1. β-Si3N4(0001) with 6.0 OH and 6.0 NH per nm², carrying the product of O-H* + Ru(tmm)(CO)3 → O-Ru(CO)3(tmm·H)*, H2 adsorbed, 1.50 nm² cell, gas at 10 Pa: transition-state theory on rev-vdW-DF2//r2SCAN+rVV10 (remark: not checked against measurements; the slab has a lower form) log10 of the equilibrium fractional coverage by the intact molecule, ignoring reactions (250 °C) -7.7